First-principles data

Within r2SCAN+rVV10, SrSnS₂ (#8) is found to have an electron density of states mass of 0.41 m_e, an effective density of conduction states at 300 K of 6.7e+18 per cm³, a distance to the next conduction band of 0.67 eV, a hole mass of 0.18 m_e, a hole density of states mass of 0.29 m_e and an effective density of valence states at 300 K of 3.9e+18 per cm³. C₁₀H₆BrN₃S (#2) was studied in r2SCAN+rVV10, where its electron density of states mass equals 5.9 m_e, its effective density of conduction states at 300 K equals 3.6e+20 per cm³, its distance to the next conduction band equals 0.06 eV, its hole mass equals 2.5 m_e, its hole density of states mass equals 5.6 m_e and its effective density of valence states at 300 K equals 3.3e+20 per cm³. Within r2SCAN+U, Cr₃(P₂O₇)₂ (#2) is found to have an electron density of states mass of 6.2 m_e, an effective density of conduction states at 300 K of 3.9e+20 per cm³, a distance to the next conduction band of its spin of 0.01 eV, a hole density of states mass of 16 m_e, an effective density of valence states at 300 K of 1.6e+21 per cm³ and a distance to the next valence band of its spin of 0.53 eV. Within r2SCAN+rVV10, C10H24Cl3CuN (P-1) is found to have an electron density of states mass of 11 m_e, an effective density of conduction states at 300 K of 8.8e+20 per cm³, a distance to the next conduction band of its spin of 0.12 eV, a distance to the conduction bottom of the other spin of 4.04 eV, a hole density of states mass of 8.6 m_e and an effective density of valence states at 300 K of 6.4e+20 per cm³. Ti₂(PO₄)₂(SO₄) (#9) was studied in r2SCAN meta-GGA, where its electron density of states mass equals 12 m_e, its effective density of conduction states at 300 K equals 1e+21 per cm³, its distance to the next conduction band equals 0.00 eV, its hole mass equals 3.6 m_e, its hole density of states mass equals 3.7 m_e and its effective density of valence states at 300 K equals 1.8e+20 per cm³. Within r2SCAN meta-GGA, Ca3SnF2 (Cmcm) is found to have an electron density of states mass of 1.5 m_e, an effective density of conduction states at 300 K of 4.5e+19 per cm³, a distance to the next conduction band of 0.22 eV, a hole mass of 1.5 m_e, a hole density of states mass of 3.9 m_e and an effective density of valence states at 300 K of 1.9e+20 per cm³. Within r2SCAN+U+rVV10, Rb₂MoBr₅Cl (#42) is found to have an electron density of states mass of 2.2 m_e, an effective density of conduction states at 300 K of 8.2e+19 per cm³, a distance to the next conduction band of its spin of 1.27 eV, a hole mass of 2.0 m_e, a hole density of states mass of 4.0 m_e and an effective density of valence states at 300 K of 2e+20 per cm³. Within r2SCAN meta-GGA, CsAgC₂ (#131) is found to have an electron density of states mass of 0.46 m_e, an effective density of conduction states at 300 K of 7.8e+18 per cm³, a distance to the next conduction band of 0.20 eV, a hole mass of 1.4 m_e, a hole density of states mass of 2.7 m_e and an effective density of valence states at 300 K of 1.1e+20 per cm³. Within r2SCAN meta-GGA, MgZr2O5 (Cmcm) is found to have an electron density of states mass of 2.2 m_e, an effective density of conduction states at 300 K of 8.3e+19 per cm³, a distance to the next conduction band of 0.00 eV, a hole mass of 1.6 m_e, a hole density of states mass of 5.2 m_e and an effective density of valence states at 300 K of 3e+20 per cm³. Cu₃AuS₂ (#166) was studied in r2SCAN meta-GGA, where its electron density of states mass equals 0.48 m_e, its effective density of conduction states at 300 K equals 8.3e+18 per cm³, its distance to the next conduction band equals 0.00 eV, its hole mass equals 1.6 m_e, its hole density of states mass equals 3.2 m_e and its effective density of valence states at 300 K equals 1.4e+20 per cm³. Within r2SCAN meta-GGA, Ba₂RuO₅ (#107) is found to have an electron density of states mass of 18 m_e, an effective density of conduction states at 300 K of 1.9e+21 per cm³, a distance to the next conduction band of 0.00 eV, a hole mass of 3.5 m_e, a hole density of states mass of 3.2 m_e and an effective density of valence states at 300 K of 1.4e+20 per cm³. Within r2SCAN meta-GGA, TlCrO₄Br (#12) is found to have an electron density of states mass of 2.7 m_e, an effective density of conduction states at 300 K of 1.1e+20 per cm³, a distance to the next conduction band of 0.70 eV, a hole mass of 2.9 m_e, a hole density of states mass of 5.2 m_e and an effective density of valence states at 300 K of 3e+20 per cm³. Within r2SCAN+rVV10, AcTeBr (#62) is found to have an electron density of states mass of 0.45 m_e, an effective density of conduction states at 300 K of 7.6e+18 per cm³, a distance to the next conduction band of 0.92 eV, a hole mass of 0.75 m_e, a hole density of states mass of 0.92 m_e and an effective density of valence states at 300 K of 2.2e+19 per cm³. Rb₂Mg₃SiAs₄ (#21) was studied in r2SCAN+rVV10, where its electron density of states mass equals 1.1 m_e, its effective density of conduction states at 300 K equals 2.8e+19 per cm³, its distance to the next conduction band equals 0.71 eV, its hole mass equals 0.84 m_e, its hole density of states mass equals 1.3 m_e and its effective density of valence states at 300 K equals 3.5e+19 per cm³. Within r2SCAN+rVV10, Fr₂CaAt₄ (#139) is found to have an electron density of states mass of 0.26 m_e, an effective density of conduction states at 300 K of 3.2e+18 per cm³, a distance to the next conduction band of 0.44 eV, a hole mass of 3.0 m_e, a hole density of states mass of 4.4 m_e and an effective density of valence states at 300 K of 2.3e+20 per cm³. Within r2SCAN+rVV10, Tl₃Y₂SbS₆ (#12) is found to have an electron density of states mass of 0.33 m_e, an effective density of conduction states at 300 K of 4.8e+18 per cm³, a distance to the next conduction band of 0.99 eV, a hole mass of 0.55 m_e, a hole density of states mass of 0.55 m_e and an effective density of valence states at 300 K of 1e+19 per cm³. RbBaBiO4 (I4mm) was studied in r2SCAN meta-GGA, where its electron density of states mass equals 0.72 m_e, its effective density of conduction states at 300 K equals 1.5e+19 per cm³, its distance to the next conduction band equals 3.91 eV, its hole mass equals 4.6 m_e, its hole density of states mass equals 11 m_e and its effective density of valence states at 300 K equals 9e+20 per cm³. Cs₂LiScSb₂ (#72) was studied in r2SCAN+rVV10, where its electron density of states mass equals 1.7 m_e, its effective density of conduction states at 300 K equals 5.4e+19 per cm³, its distance to the next conduction band equals 0.08 eV, its hole mass equals 0.86 m_e, its hole density of states mass equals 1.7 m_e and its effective density of valence states at 300 K equals 5.4e+19 per cm³. Cu₂HfSe₂S (#12) was studied in r2SCAN meta-GGA, where its electron density of states mass equals 1.2 m_e, its effective density of conduction states at 300 K equals 3.2e+19 per cm³, its distance to the next conduction band equals 0.49 eV, its hole mass equals 0.95 m_e, its hole density of states mass equals 2.1 m_e and its effective density of valence states at 300 K equals 7.5e+19 per cm³. Within r2SCAN+rVV10, DyErO₂Br₂ (#99) is found to have an electron density of states mass of 0.60 m_e, an effective density of conduction states at 300 K of 1.2e+19 per cm³, a distance to the next conduction band of 0.37 eV, a hole mass of 1.6 m_e, a hole density of states mass of 1.8 m_e and an effective density of valence states at 300 K of 5.8e+19 per cm³. Tl₂Pu₂TiS₆ (#12) was studied in r2SCAN+rVV10, where its electron density of states mass equals 1.5 m_e, its effective density of conduction states at 300 K equals 4.5e+19 per cm³, its distance to the next conduction band of its spin equals 0.12 eV, its distance to the conduction bottom of the other spin equals 0.38 eV, its hole mass equals 0.77 m_e and its hole density of states mass equals 1.0 m_e. Within r2SCAN+U, Ac2NbVO6 (R-3) is found to have an electron density of states mass of 1.6 m_e, an effective density of conduction states at 300 K of 5.1e+19 per cm³, a distance to the next conduction band of its spin of 0.00 eV, a distance to the conduction bottom of the other spin of 0.54 eV, a hole mass of 2.8 m_e and a hole density of states mass of 4.5 m_e. Na₃O(NO₂) (#108) was studied in r2SCAN meta-GGA, where its electron density of states mass equals 24 m_e, its effective density of conduction states at 300 K equals 3e+21 per cm³, its distance to the next conduction band equals 0.00 eV, its hole mass equals 6.5 m_e, its hole density of states mass equals 13 m_e and its effective density of valence states at 300 K equals 1.2e+21 per cm³. gold(I) chloride (#138) was studied in r2SCAN+rVV10, where its electron density of states mass equals 1.5 m_e, its effective density of conduction states at 300 K equals 4.5e+19 per cm³, its distance to the next conduction band equals 0.39 eV, its hole mass equals 0.80 m_e, its hole density of states mass equals 1.9 m_e and its effective density of valence states at 300 K equals 6.8e+19 per cm³. mitscherlichite (K₂CuCl₄·2H₂O) was studied in r2SCAN meta-GGA, where its electron density of states mass equals 18 m_e, its effective density of conduction states at 300 K equals 1.9e+21 per cm³, its distance to the next conduction band of its spin equals 0.00 eV, its distance to the conduction bottom of the other spin equals 3.56 eV, its hole mass equals 3.7 m_e and its hole density of states mass equals 2.6 m_e. Ba₃Ce₂PuO₉ (#164) was studied in r2SCAN meta-GGA, where its electron density of states mass equals 39 m_e, its effective density of conduction states at 300 K equals 6.1e+21 per cm³, its distance to the next conduction band of its spin equals 0.00 eV, its distance to the conduction bottom of the other spin equals 0.01 eV, its hole density of states mass equals 21 m_e and its effective density of valence states at 300 K equals 2.4e+21 per cm³. CsTlRhF₆ (#149) was studied in r2SCAN meta-GGA, where its electron density of states mass equals 13 m_e, its effective density of conduction states at 300 K equals 1.1e+21 per cm³, its distance to the next conduction band of its spin equals 2.39 eV, its hole mass equals 28 m_e, its hole density of states mass equals 23 m_e and its effective density of valence states at 300 K equals 2.8e+21 per cm³. LiAgTeCl6 (P-31c) was studied in r2SCAN+rVV10, where its electron density of states mass equals 1.9 m_e, its effective density of conduction states at 300 K equals 6.6e+19 per cm³, its distance to the next conduction band equals 0.24 eV, its hole mass equals 1.7 m_e, its hole density of states mass equals 3.5 m_e and its effective density of valence states at 300 K equals 1.7e+20 per cm³. Within r2SCAN+U+rVV10, Ca₃MnCl₈ (#166) is found to have an electron density of states mass of 0.98 m_e, an effective density of conduction states at 300 K of 2.5e+19 per cm³, a distance to the next conduction band of its spin of 0.10 eV, a hole mass of 2.7 m_e, a hole density of states mass of 3.6 m_e and an effective density of valence states at 300 K of 1.7e+20 per cm³. Li₂HoSbS₄ (#10) was studied in r2SCAN meta-GGA, where its electron density of states mass equals 1.3 m_e, its effective density of conduction states at 300 K equals 3.7e+19 per cm³, its distance to the next conduction band equals 0.16 eV, its hole mass equals 0.38 m_e, its hole density of states mass equals 0.49 m_e and its effective density of valence states at 300 K equals 8.6e+18 per cm³. C10H23NOZn (P-1) was studied in r2SCAN+rVV10, where its electron density of states mass equals 1.6 m_e, its effective density of conduction states at 300 K equals 4.9e+19 per cm³, its distance to the next conduction band equals 0.35 eV, its hole mass equals 9.8 m_e, its hole density of states mass equals 8.6 m_e and its effective density of valence states at 300 K equals 6.3e+20 per cm³. Within r2SCAN meta-GGA, Ca₂InO₃F (#129) is found to have an electron density of states mass of 0.42 m_e, an effective density of conduction states at 300 K of 6.8e+18 per cm³, a distance to the next conduction band of 0.69 eV, a hole mass of 0.85 m_e, a hole density of states mass of 2.5 m_e and an effective density of valence states at 300 K of 9.8e+19 per cm³.